Calculated properties

An isolated 1.12 nm thick (101) slab of copper dialuminide (CuAl$_{2}$) (space group I4/mcm) (18 atomic layers, Al termination top and bottom, bulk-truncated d$_{12}$(Al–Cu) = 0.34 Å, ordered H adatoms (4.3 nm⁻²) on the top face only, 300 K, I ∥ [010]) was studied in r2SCAN meta-GGA (remark: not checked against measurements), where its width-normalised Sharvin conductance G$_{Sh}$/W equals 7.25 G₀/nm, its Sharvin conductance per unit area equals 0.500 ×10¹⁵ S/m², its specific ballistic conductance (G/A) divided by its bulk value equals 0.539 and its conductivity relative to bulk at the same constant relaxation time equals 0.321.